First-principles data

Ge$_{2}$Hf$_{3}$SiN$_{8}$ (Pm) / LAK / electron effective mass 0.48 m_e
Hf2TiS3Se3 (Cm) / r2SCAN+D3(BJ) / electron effective mass 0.56 m_e